At the HSE06@PBE level, LuYAl2O6 [P4/mmm] (at 1.5 GPa) shows a calculated smallest direct gap of 5.518 eV.